Calculated properties

crystal; system; theory; remark; result
the reaction IrCl(CO)3* → Ir(CO)3* + Cl* on Ir(111) precovered with 3.9 C2H5 per nm²; 1.03 nm² cell; rev-vdW-DF2; "this method missed its lab check on clean surfaces' barriers; the saddle has no imaginary mode on a rigid slab"; "transition-state level on the energy profile, with the gas-phase reactant as zero -2.30 eV; transition-state energy relative to that on the clean surface, both referenced to the gas phase 0.89 eV"
a free-standing (111) film of 6 cation layers cut from polar orthorhombic (Pca21) ZrO2; polar axis c, with 1 × (OH⁻ added on the positive face and H⁺ added on the negative face), doped with 1 Al for Zr and 1 interstitial H per 46 Å² cell, dopants in the outermost cation layer at the polarization's negative face; r2SCAN on r2SCAN+rVV10 geometries; "not checked against measurements; includes a lasting rearrangement of the host; sensitive to the arrangement of H"; doping-induced change in the vacuum level difference (positive polar surface minus negative polar surface) -0.73 eV
bilayer of GaSe-type Ga2SSe (Se-Ga-Ga-S from the bottom) on PtSe2 in AbC BaaB stacking; anion positions in capital letters, lowest plane first, strained to remove the lattice mismatch; optB86b-vdW; not checked against measurements; calculated electronic band gap 1.16 eV
gaseous SiCpH3; name: (cyclopentadienyl)silane; binary-encounter-Bethe (BEB) theory on G0W0 levels//ωB97X-D3(BJ); not checked against measurements; "total electron-impact ionization cross section Q_ion(10 eV) 0.269 Å²; total electron-impact ionization cross section Q_ion(12 eV) 0.918 Å²; total electron-impact ionization cross section Q_ion(15 eV) 2.90 Å²; total electron-impact ionization cross section Q_ion(20 eV) 6.67 Å²; total electron-impact ionization cross section Q_ion(30 eV) 12.1 Å²; total electron-impact ionization cross section Q_ion(50 eV) 16.1 Å²"